First-principles data

crystal & system & functional & remark & result \\
\hline
α-cristobalite SiO2(101) with 4.9 Q³ silanols/nm² & Si atom (in H2IO3Si; bonded to H, O and I, and to O of the surface) of the adsorbed product of the step O-SiH2I* + O3 → O-SiHI(OOOH)* (earlier: SiH2I2 binds at O-H and loses I as HI), coverage 0.61 per nm² & HSE06 ΔSCF on r2SCAN+rVV10 geometries & its lab check passed, but had no case like this; the product may have lower forms & Si 2p3/2 core ionization energy (relative to the vacuum level of the surface with no adsorbate, calibrated using one experimental peak) 108.50 eV; XPS chemical shift of Si 2p3/2 from the substrate component -0.19 eV \\
bare MgO(100) & Si atom (bonded to 2 H and 2 N, and to O of the surface) of intact adsorbed SiH2(NEt2)2, coverage 0.57 per nm² & r2SCAN ΔSCF on r2SCAN+rVV10 geometries & its lab check passed, but had no case like this & Si 2p3/2 core ionization energy (relative to the vacuum level of the surface with no adsorbate, calibrated using one experimental peak) 105.31 eV \\
Si0.5Ge0.5(100)(2×1) surface with one hydrogen atom bonded to each end of every dimer & surface Si atom (bonded to 2 Si and Ge, and to Zn of the adsorbate; level with the adsorbate-free surface's top heavy atom) beside the adsorbed product of the step Si-H* + ZnEt2 → Si-ZnEt* + C2H6, coverage 0.82 per nm² & PBEsol ΔSCF on r2SCAN+rVV10 geometries & its lab check passed, but had no case like this; one random arrangement of the alloy; the product may have lower forms & Si 2p3/2 core ionization energy (relative to the vacuum level of the surface with no adsorbate, calibrated using one experimental peak) 103.88 eV; XPS chemical shift of Si 2p3/2 from the substrate component -0.20 eV \\
dimerized Ge(100) (2×1) fully covered by OH/H pairs, one per dimer, with the OH groups in line along one side of the row & Si atom (in C4H13N2Si; bonded to H and 2 N, and to O of the surface) of the adsorbed product of the step O-H* + SiH(NMe2)3 → O-SiH(NMe2)2* + HNMe2, coverage 0.78 per nm² & PBEsol ΔSCF on r2SCAN+rVV10 geometries & its lab check passed, but had no case like this; the product may have lower forms & Si 2p3/2 core ionization energy (relative to the vacuum level of the surface with no adsorbate, calibrated using one experimental peak) 105.61 eV \\